Computed values

According to PBEsol, the band of the scissor of AsH2 bonded to Ge (one mode per cell) at the reacting site after the step AsH3(g) → AsH2* + H* (at two bonded surface atoms (bare Ge and bare Ge)) on otherwise H-covered Si(110) (1.3 nm² cell) (remark: not checked against measurements; the product may have lower forms) has an IR intensity per cell from the dynamic dipole normal to the surface of 0.0 km/mol.
At the rev-vdW-DF2 level, the band of the O-C stretch of CH3 bonded to O (the 3rd highest in wavenumber of 3 such; one mode per cell) at the reacting site before the step O-Hf(OMe)3* + H2O → O-Hf(OH)(OMe)2* + MeOH (earlier: Hf(OMe)4 monomer binds at O-H and loses OMe as MeOH) on alpha-cristobalite SiO2 (101) surface carrying 4.9 × 10¹⁴ single silanols/cm² (supercell cross-section 1.6 nm²) (remark: not checked against measurements) shows an IR intensity per cell from the dynamic dipole normal to the surface of 0.5 km/mol.
According to r2SCAN+rVV10, the band of the bend of CH bonded to two C and Ru (mixed with the bend of CH bonded to two C and Ir; the 3rd highest in wavenumber of 6 such; 3 modes per cell) at the reacting site after the step RuCp2 → Ru(C5H5)* + C5H5* on p(2×2)-O on Ir(111) at a quarter monolayer in fcc hollows (supercell cross-section 1.0 nm²) (remark: not checked against measurements; the product may have lower forms) has an IR intensity per cell from the dynamic dipole normal to the surface of 0.4 km/mol.
At the PBEsol level, the band of the C-H stretch of CH3 bonded to N (the higher in wavenumber of 2 such; 2 modes per cell) at the reacting site before the step SiMe3* → SiMe2* + Me* (earlier: SiMe3(NMe2) dissociates at its bond to NMe2) on uncovered (0001) face of ruthenium (supercell cross-section 1.0 nm²) (remark: not checked against measurements) shows an IR intensity per cell from the dynamic dipole normal to the surface of 36 km/mol.